r2SCAN gives a La(Sr) center (next to 6 Ba and 8 Sr) in Ba3Sr4 [I4/mmm] (1 out of 20) a density of states within about 0.4 eV of the Fermi level of 1.429 states/eV per atom.
r2SCAN-L predicts that Nb6VPt [I4/mmm] has a density of states within about 0.4 eV of the Fermi level of 0.965 states/eV per atom.
AM05 predicts that a Mn(Cr) center (site 1 of 2) in Cr3C2 [Cmcm] (1 out of 18) has a density of states within about 0.4 eV of the Fermi level of 0.774 states/eV per atom.
HSE06 predicts that a Pd(Cr) center (12-fold site) in Cr [Pm-3n] (1 out of 32) has a density of states within about 0.4 eV of the Fermi level of 0.465 states/eV per atom.